compound & space group & case & functional & remark & result \\
\hline
MnFe2Ni & I4/mmm & neutral Fe vacancy, 36-atom cell & PBEsol & doubtful & density of states within about 0.4 eV of the Fermi energy 1.006 states/eV per atom; near-E$_F$ spin polarization -23.93 %; total spin magnetic moment of the cell 14.65 μ_B; highest spin magnetic moment among all atomic sites 2.449 μ_B \\
TiV$_3$C$_2$P$_2$ & #156 & Se on the P site (next to 3 Ti and 3 V), 1 in 8 & r²SCAN & - & unit cell dimension a 3.108 Å; cell parameter along the c axis 10.99 Å; average of the 6 shortest interatomic distances from the doping site 2.523 Å; ΔV/V (per-atom volumes) 1.034 % \\
LiAgGa$_2$S$_4$ (lithium silver gallium sulfide) & #82 & - & r²SCAN & - & elastic stiffness constant C$_{44}$ 32.76 GPa; ν (Hill average) 0.321; v$_L$ (polycrystal) 4.787 km/s; transverse wave speed c$_T$ in a polycrystalline solid 2.458 km/s; Debye temperature from elastic constants 298.2 K \\
Zn$_2$Hg$_3$S$_2$Te$_3$ & #8 & - & PBE0-1/3 & - & theoretical E$_{gap}$ 0.54 eV \\